Computed values

polar o-Hf0.5Zr0.5O2 with 3.12% of the cations replaced by Sr and 1.56% of the O sites left vacant as compensation, biaxially strained (-1%) (111) film, single Zr16Hf15SrO63 SQS, coherent polarization reversal through the tetragonal structure by GGA-PBEsol (remark: the same calculation in r2SCAN+rVV10 missed its lab check; real films switch at far lower fields) => intrinsic coercive field for forward switching, from the steepest slope of the energy path 10.7 MV/cm, backward-switching intrinsic E_c, from the steepest gradient of the energy–polarization path 8.0 MV/cm